A (11-20)-oriented surface of SnSi3C4 (P3m1) (8.0 Å film) was studied in DFT-LDA (remark: doubtful: it includes the strain energy of another functional's geometry), where its E_surf equals 2.45 J/m^2.
Within DFT (PBE), VCoSi (F-43m) is found to have a hole eff. mass (directional harmonic avg.) of 0.698 mₑ, an isotropic shear modulus μ (Hill approximation) of 105.1 GPa, a Young's modulus E in the Hill approximation of 266.8 GPa, an elastic constant C11 of 319.8 GPa and an elastic constant C12 of 129.1 GPa.